At the r2SCAN meta-GGA level, the MnP-type PdSn(100) surface (6.1 Å thin film) shows a surface energy of 1.19 J/m².